Within HSE06 hybrid DFT, a HfCoSi(1 0 0) slab in P4/nmm, tetragonal (11.1 Å slab) is found to have an electronic DOS in a window of about ±0.2 eV centered on the Fermi energy of 0.335 states/eV per atom. an ordered RhIn₀.₂Al₀.₈(1 0 1) slab in P4/mmm, tetragonal (8.7 Å slab) was studied in r2SCAN+D3(BJ)-ATM, where its work function Φ equals 3.8 eV. Within DFT (PBEsol), K2UBr6 in Fm-3m is found to have a magnetization M of 0.2 Bohr magnetons per atom. Within r2SCAN+rVV10, VSnS₃Se in Ima2, orthorhombic (remark: doubtful: it includes the strain energy of another functional's geometry) is found to have an enthalpy of formation of -0.7 eV atom⁻¹. Within PET-MAD-S 1.6 (machine-learned potential), the (11-20) surface of Zr4AlC2Sb in P-6m2 (5.0 Å film) is found to have a surface energy γ of 2.0 J/m2. a MoO₂(1 1 1) slab in Fm-3m, cubic (8.5 Å slab) was studied in HSE06 hybrid DFT, where its mean NN distance equals 2.089 Å, its extent of the slab's atomic coordinates along the surface normal equals 7.066 Å and its smallest interatomic separation equals 2.072 Å. Within vdW-DF2, a ZnHfN₂(11-20) slab in P3m1, trigonal (8.1 Å slab) (remark: doubtful: it includes the strain energy of another functional's geometry) is found to have a surface energy γ of 1.5 J/m2. The point defect Cd_Ag in SrLa₂Ag₂Al₇ in C2/m, monoclinic (substituted fraction x = 1/6) was studied in HSE06 hybrid DFT, where its energy of substitution equals 0.2 eV. Within optB86b-vdW, an AuCu₂(0 0 1) slab in I4₁/amd, tetragonal (11.5 Å slab) (remark: doubtful: it includes the strain energy of another functional's geometry) is found to have a surface energy γ of 1.3 J/m2. Within DFT-LDA, a Sc₃Ir₂Cu(1 0 0) slab in Cmmm, orthorhombic (9.1 Å slab) is found to have a work function Φ of 3.5 eV. Li substituting for Sn in Sn6SiO8 in I-4m2 (1 in 12) was studied in optB88-vdW (remark: doubtful), where its calculated max. energy gap near EF equals 1.156 eV. Within r2SCAN meta-GGA, Mg₁₅Si in P-6m2, hexagonal is found to have an electronic DOS in a window of about ±0.4 eV centered on the Fermi energy of 0.367 states/eV per atom.